{"formula": "gas-phase reaction Co(hfac)3 → Co(hfac)2 + hfac", "case": "hfac: hexafluoroacetylacetonato", "xc": "a collision-limit estimate on PBE0-D3(BJ)", "remark": "not checked against measurements; the functionals disagree widely", "common logarithm of an upper bound on the high-pressure-limit rate constant in s⁻¹ at 200 °C": 4.9, "common logarithm of an upper bound on the high-pressure-limit rate constant in s⁻¹ at 300 °C": 8.2, "common logarithm of an upper bound on the high-pressure-limit rate constant in s⁻¹ at 400 °C": 10.6}
{"formula": "adsorbed F atom on W(110)", "xc": "RPBE//rev-vdW-DF2", "remark": "the same calculation in rev-vdW-DF2 missed its lab check", "Ead (negative = bound) [eV]": -4.53, "formation energy referenced to gas-phase HF and H2 [eV]": -0.85}
{"formula": "gaseous SiMe2(acac)", "case": "name: (acetylacetonato)dimethylsilicon", "xc": "ωB97M-V//ωB97X-D3(BJ)", "remark": "not checked against measurements", "adiabatic electron affinity including structural rearrangement of the anion [eV]": 0.02}
{"formula": "clean (110)-oriented NiAl surface", "case": "N atom (in C6H18N3Si; bonded to 2 C and Si) of reacted SiH(NMe2)3 (split into C6H18N3Si (on Al and Ni) and H (on Ni)), coverage = 1.08/nm2", "xc": "r2SCAN ΔSCF on r2SCAN+rVV10 geometries", "remark": "not checked against measurements; other products may be lower", "initial-state part of the N 1s shift (relative to N bonded to 2 C and Si in gaseous SiH(NMe2)3, after adding the adsorbate-free surface's work function) [eV]": 1.66}
{"formula": "gas-phase dissociation TiCl2(OtBu)⁺ → TiCl(OtBu) + Cl⁺", "xc": "ωB97M-V//ωB97X-D3(BJ)", "remark": "not checked against measurements", "ΔE of dissociation at 0 K [eV]": 9.65}
{"formula": "the gas-phase dissociative electron attachment e⁻ + SiCl(OEt) → Si(OEt) + Cl⁻", "xc": "PBE0-D3(BJ)//ωB97X-D3(BJ)", "remark": "not checked against measurements", "thermochemical threshold Eth(0 K) [eV]": 1.08}
{"formula": "amorphous indium gallium zinc oxide with an atomic ratio of In:Ga:Zn = 3:1:1", "case": "O atom (bonded to 3 In and 1 Ga; 3.20 Å from the defect) at interstitial H (charge -1; as a hydroxyl; nearest metals Zn at 2.5 Å, Ga at 2.5 Å, Zn at 2.5 Å, In at 2.6 Å and In at 2.8 Å)", "xc": "r²SCAN", "remark": "not checked against measurements; a learned potential made the glass; it may ionize in a larger cell; metals trap two of the electrons, and in HSE06 such forms are almost never as stable as charge +1; includes a lasting rearrangement of the glass; without the cell's charged background, about 0.2 eV higher per unit of positive charge; with the core hole its sign may differ", "O 1s binding energy shift in the initial-state approximation, relative to the O mean in the pristine film [eV]": 0.42, "initial-state O 1s core-level binding energy shift relative to the same atom in the defect-free structure [eV]": 0.11}
{"formula": "amorphous indium gallium zinc oxide with an atomic ratio of In:Ga:Zn = 2:1:2", "case": "O atom (bonded to 2 In, 1 Ga and 1 Zn; 3.45 Å from the defect) at an O vacancy (charge 0; the missing O was bonded to 2 In and 2 Zn; nearest metals In at 2.0 Å, In at 2.2 Å, Zn at 2.6 Å, Zn at 3.1 Å and In at 3.7 Å)", "xc": "LAK on r2SCAN geometries", "remark": "such values missed their lab check; a learned potential made the glass; it may ionize in a larger cell", "nuclear quadrupole coupling constant C_Q of ¹⁷O [MHz]": -0.61}
{"formula": "pristine (-111) facet of m-HfO2", "case": "surface Hf atom (bonded to 6 O, and to N of the adsorbate; 0.9 Å below the adsorbate-free surface's top heavy atom) beside reacted SiMe2(NMe2)2 (split into C4H12NSi (on Hf and O) and C2H6N (on Hf)), coverage = 0.76/nm2", "xc": "r2SCAN on r2SCAN+rVV10 geometries", "remark": "other products may be lower", "atoms-in-molecules (AIM) charge on Hf in the ground state [e]": 2.64, "q_Bader(Hf) with the core hole (hole charge included) [e]": 2.75}
{"formula": "gallium zinc oxide (amorphous, 1 Ga per 5 Zn)", "case": "O atom (bonded to 4 Zn; 2.99 Å from the defect) at an O vacancy holding one H (charge -1; as H on metal; the missing O was bonded to 1 Ga and 2 Zn; nearest metals Zn at 1.8 Å, Zn at 2.1 Å, Zn at 2.7 Å, Zn at 2.7 Å and Ga at 2.9 Å)", "xc": "LAK on r2SCAN geometries", "remark": "such values missed their lab check; a learned potential made the glass; metals trap two of the electrons, and in HSE06 such forms are almost never as stable as charge +1", "nuclear quadrupole coupling constant C_Q of ¹⁷O [MHz]": -1.53}
{"formula": "Ru(0001) surface covered by a quarter monolayer of oxygen on hcp sites in a (2×2) pattern", "case": "full inhibitor layer of aniline (bound by aniline → C6H6N* + ½ H2), 1.76 nm² supercell, coverage of 4.0 molecules/nm²", "xc": "rev-vdW-DF2//r2SCAN+rVV10", "remark": "r2SCAN+rVV10 missed its lab check on layers' densities and losses", "mean energy of reaction per molecule [eV]": -0.98, "energy change on re-adsorption of the most loosely bound inhibitor molecule [eV]": -0.92}
{"formula": "methylated amorphous SiO2 (a model of SiOCH), with 2.8 Si-CH3 and 1.4 OH per nm², carrying the product of Ru(chd)(CO)3 → Ru(chd)(CO)2* + CO", "case": "reaction Ru(chd)(CO)2* + H2 → Ru(chd)(CO)2(H2) (which leaves the surface), 1.45 nm² cell, gas at 10 Pa", "xc": "transition-state theory on r2SCAN+rVV10", "remark": "not checked against measurements; one patch of a glass that a learned potential made; the slab may have a lower form", "log10 of net reaction events per site per second at 150 °C, disregarding competing reactions": 0.8, "log10 of net reaction events per site per second at 250 °C, disregarding competing reactions": 1.6, "log10 of net reaction events per site per second at 350 °C, disregarding competing reactions": 2.1, "log10 of net reaction events per site per second at 450 °C, disregarding competing reactions": 2.5}
{"formula": "atomic Ru adlayer on Al-terminated RuAl(100)", "case": "1.07 nm² of surface per periodic cell", "xc": "rev-vdW-DF2", "remark": "lies above a mixture of thinner and denser layers in rev-vdW-DF2", "electron work function at a surface coverage of 9.3 nm⁻² [eV]": 4.42, "average net Bader charge on each adsorbate at 9.3 nm^-2 [e]": -0.76, "electron work function at a surface coverage of 14.9 nm⁻² [eV]": 5.07, "average net Bader charge on each adsorbate at 14.9 nm^-2 [e]": -0.66, "electron work function at a surface coverage of 18.6 nm⁻² [eV]": 5.06, "average net Bader charge on each adsorbate at 18.6 nm^-2 [e]": -0.49}
{"formula": "NH2/NH-terminated amorphous Si3N4 (4.3 NH2/nm², 4.3 NH/nm²)", "case": "reaction N-H* + WF6 → N-WF5* + HF at a full inhibitor layer of acetic acid (bound by AcOH + NH2* → C2H3O2* + NH3; 4.3 per nm²), 1.16 nm² supercell, gas pressure 10 Pa", "xc": "transition-state theory on HSE06-D3(BJ)//r2SCAN+rVV10", "remark": "not checked against measurements; its edge-sharing tetrahedra may be unusually reactive; one patch of a glass that a learned potential made; the slab has a lower form; with estimated vibrations", "Ea(from adsorbed state, 400 °C) in the Arrhenius rate law [eV]": 1.17, "log10[k(400 °C)/s⁻¹] for the adsorbed precursor state reacting": 2.6, "common logarithm of the rate coefficient for the reverse process (per second) at 400 °C": 1.8, "Arrhenius activation energy for desorption of the gaseous product at 400 °C [eV]": 0.32, "base-10 logarithm of the product desorption rate constant in s⁻¹ at 400 °C": 12.9, "log10 of the reaction probability per surface collision at 400 °C": -10.1}
{"formula": "gaseous TiCl3(OMe)⁺", "case": "doublet, cation of: trichloro(methoxo)titanium", "xc": "ωB97X-D3(BJ)", "shortest distance from the central titanium atom to a ligand chlorine atom [Å]": 2.126, "longest centre–ligand distance r_max(Ti–Cl) [Å]": 2.268, "titanium–oxygen distance [Å]": 1.682, "smallest Cl–Ti–Cl bond angle [deg]": 71, "maximum Cl-Ti-Cl angle [deg]": 118, "smallest Cl–Ti–O bond angle [deg]": 114}
{"formula": "N(Si)2 dangling-bond defect near the Si(001)/Si3N4 interface", "case": "0.1 angstroms inside the Si3N4 (amorphous) from interface 2", "xc": "HSE06", "remark": "one site in one model; shallow levels aren't counted", "stable defect charge at EF − EV = 0, with EV that of Si [e]": 0.00, "stable charge state at the Si CBM [e]": -1}
{"formula": "Mo(CO)6 on Mo(111)", "xc": "detailed balance with unit sticking on rev-vdW-DF2", "remark": "this method missed its lab check on binding energies", "log₁₀ of the desorption rate coefficient in s⁻¹ at 200 °C": -27.4, "log₁₀ of the desorption rate coefficient in s⁻¹ at 300 °C": -19.1, "log₁₀ of the desorption rate coefficient in s⁻¹ at 400 °C": -13.3}
{"formula": "hexagonal MoP (molybdenum phosphide)", "sg": "P-6m2", "case": "self-supporting film (orientation (10-10), thickness 1.12 nm), 8-atomic-layer slab, asymmetric termination, ordered N adsorption on the P-terminated top side at a coverage of 9.7 × 10¹⁴ atoms/cm²", "xc": "PBEsol + non-self-consistent spin-orbit coupling on rescaled r2SCAN geometries", "DOS at EF per conductor atom [states/(eV atom)]": 0.457}
{"formula": "a rearranged form of amorphous Ta2O5 with OH, after adsorbing 4.7 HF per nm²", "case": "1.27 nm² cell", "xc": "r2SCAN+rVV10", "remark": "a rebuilt layer, which a real surface needn't reach; one patch of a glass that a learned potential made", "Bader charge state (average net charge) of newly added F attached to 1 Ta [e]": -0.71, "⟨d(F–Ta)⟩ for added F bonded to 1 Ta [Å]": 1.934}
{"formula": "indium gallium oxide (amorphous, 1 In per 1 Ga)", "case": "O atom (bonded to 1 In and 2 Ga; 1.70 Å from the defect) at interstitial H (charge -1; as a hydroxyl; nearest metals Ga at 2.5 Å, Ga at 2.5 Å, Ga at 2.5 Å, In at 2.5 Å and Ga at 3.1 Å)", "xc": "LAK on r2SCAN geometries", "remark": "such values missed their lab check; a learned potential made the glass; metals trap two of the electrons, and in HSE06 such forms are almost never as stable as charge +1; includes a lasting rearrangement of the glass; the sign means little, as η is near 1", "nuclear quadrupole coupling constant C_Q of ¹⁷O [MHz]": 3.47}
{"formula": "indium gallium oxide (amorphous, 1 In per 5 Ga)", "case": "In atom (neighbours O at 2.02, 2.02, 2.07 and 2.09 Å; nearest metal Ga at 3.37 Å; 5.76 Å from the defect) at interstitial H (charge 0; as a hydroxyl; nearest metals Ga at 2.1 Å, Ga at 2.4 Å, In at 2.7 Å, Ga at 2.7 Å and Ga at 3.3 Å)", "xc": "r²SCAN", "remark": "not checked against measurements; a learned potential made the glass; this method's Ga and In couplings were 30 to 70% too small in two measured radicals; the isotropic part lacks core polarization; this form is never the stable one in HSE06", "isotropic hyperfine parameter a for In-115 [MHz]": 54.2, "weakest principal hyperfine coupling to the indium-115 nucleus [MHz]": 54.0, "principal hyperfine parameter Aii of ¹¹⁵In (second largest in magnitude) [MHz]": 54.1, "strongest principal hyperfine coupling to the indium-115 nucleus [MHz]": 54.6}
{"formula": "orthorhombic Hf0.5Zr0.5O2(100)/amorphous Al2O3 stack", "case": "O atom (bonded to 2 Al at 1.77 to 1.94 Å, 1 Zr at 2.13 Å and 1 Hf at 2.33 Å; 0.1 Å into the amorphous Al2O3 from the interface) in a stack", "xc": "r2SCAN ΔSCF on HSE06 geometries", "remark": "atoms' shifts narrowly missed their lab check; one small model of the interface; the alloy is an ordered stand-in; includes this model's interface dipole", "O 1s core-level shift (CLS) from the average BE inside the orthorhombic Hf0.5Zr0.5O2 layer [eV]": 0.28}
{"formula": "rutile-type SnO2(110) fluorinated to 4.7 terminal F and 4.7 bridging F per square nanometer", "case": "etch step *SnF + HCl(g) → *SnF-Cl + H (on 1 F) (HCl splitting its H-Cl bond), simulation cell with a 1.29 nm² cross-section parallel to the surface", "xc": "RPBE//r2SCAN+rVV10", "remark": "not checked against measurements; other bonds change too; sensitive to the slab's thickness; the product isn't quite the equation's", "energy change from the separated reactants to the product [eV]": 0.99}
{"formula": "clean a-InGaZnO4 slab", "case": "Cl atom (bonded to Zr) of intact adsorbed ZrCl4, coverage = 0.86/nm2", "xc": "HSE06 ΔSCF on r2SCAN+rVV10 geometries", "remark": "not checked against measurements; one small patch, and a learned potential made the glass", "Cl 2p3/2 XPS chemical shift referenced to the Cl atom bonded to Zr in the free ZrCl4 molecule [eV]": -1.74}
{"formula": "zinc-blende GaAs", "sg": "F-43m", "case": "B on As's site, charge -2, no free-carrier scattering, 1e20 defects/cm³", "xc": "PBEsol (partly with r2SCAN force constants) + T-matrix and Boltzmann transport", "remark": "the same calculation in r2SCAN missed its lab check on dopants that give free carriers; the defect's scattering is probably a little low", "phonon heat conductivity at a temperature of 200 K [W/m-K]": 41.1, "phonon heat conductivity at a temperature of 400 K [W/m-K]": 20.8, "phonon heat conductivity at a temperature of 600 K [W/m-K]": 13.7}
{"formula": "trigonal Ta2N (tantalum nitride)", "sg": "P-31m", "case": "Cu diffusion by exchange with a vacancy, on the Ta sublattice, in a pair with one Ta vacancy", "xc": "r²SCAN", "Bader atomic charge of copper in the transition-state configuration [e]": -0.25, "μ(Cu) at the transition state [Bohr magnetons]": 0.0, "relaxation volume ΔV_rel at the transition state [Å^3]": -2.9, "minimum Cu-N distance at the transition state [Å]": 2.11, "minimum Cu-Ta distance at the transition state [Å]": 2.62}
{"formula": "1L MoS2, adsorbed chlorine at an areal density of 2.9 atoms/nm²", "case": "reaction Cl(g) → Cl(surface), simulation cell with a 1.40 nm² cross-section parallel to the surface", "xc": "rev-vdW-DF2//r2SCAN+rVV10", "remark": "not checked against measurements; a rebuilt layer, which a real surface needn't reach; this coverage is unstable against its neighbours, or a lower structure was missed", "average ΔE of reaction over the coverage range from zero to the present coverage [eV]": -0.88}
{"formula": "InSb (indium antimonide)", "case": "point defect Cr_In", "xc": "r2SCAN+rVV10", "minimum Cr–Sb interatomic distance in charge state 0 [Å]": 2.67, "off-center displacement of Cr (charge state 0) [Å]": 0.01}
{"formula": "monoclinic ZrO2", "sg": "P21/c", "case": "point defect Te_O, on O bonded to 3 Zr at 2.09 Å on average, magnetization 1 μB per cell at charge +3 and 0 μB per cell at charge +2, not the lowest-energy form at charge +3", "xc": "DD-r2SCAN", "remark": "it has rearranged away from the named sites; one charge is never the lowest (negative U); the host also self-traps holes; such barriers missed their lab check, and real ones can be far lower", "height of the crossing point above the initial-state minimum in the configuration coordinate diagram, hole capture at q = +2 [eV]": 0.69, "nonradiative hole capture barrier in the Marcus approximation, charge state +2 before capture [eV]": 0.50}
{"formula": "D1a Ni4W", "case": "r²SCAN geometry", "xc": "r2SCAN + Boltzmann transport with a constant relaxation time", "remark": "this method missed its lab check on Hall coefficients for a constant mean free path", "weak-field ordinary Hall coefficient at 295 K with the magnetic field along the a axis [×10⁻¹⁰ m³/C]": 3.59, "ordinary Hall coefficient R0 in the low-field limit (T = 295 K, H ∥ c, negative for electrons) [×10⁻¹⁰ m³/C]": 1.21, "ordinary Hall effect (OHE) coefficient averaged over orientations at 295 K (weak field, negative for electrons) [×10⁻¹⁰ m³/C]": 2.80}
{"formula": "N-substituted 3C-SiC (F-43m) at a doping level of 1.8×10²¹ atoms/cm³ (3.7% of Si lattice positions)", "case": "periodic doping, neutral charge state, lattice vectors held at pristine r2SCAN values, 3m symmetry at the dopant, SOC off", "xc": "LAK on r2SCAN geometries", "remark": "not checked against measurements; one dopant per cell can't show mixed charge states", "number of delocalized host-band carriers per dopant atom": 0.00}
{"formula": "C-substituted InAs (F-43m, 3.12% C occupancy on the As site, 5.6×10²⁰ cm⁻³)", "case": "neutral dopants in a periodic supercell, lattice constants fixed at the undoped r2SCAN+rVV10 values, without SOC", "xc": "LAK on r2SCAN geometries", "remark": "the same calculation in HSE06 missed its lab check", "calculated Δ(EC − EV) on doping for the host-like band edges [eV]": -0.107}